First-principles data

Al2ZnGeO6 [R3] by r2SCAN => static permittivity 12.1
SnZrBa2O6 [Fm-3m] by PET-MAD-S 1.6+D3(BJ) (machine-learned potential) => volume 14.4 Å³/atom
Zn2Cd3SeTe4 [R3m] by PBEsol (remark: without LO-TO splitting) => top optical phonon 193 cm-1
PCl3 [P6_3], at 1.5 GPa by LDA => volume 23.1 Å³/atom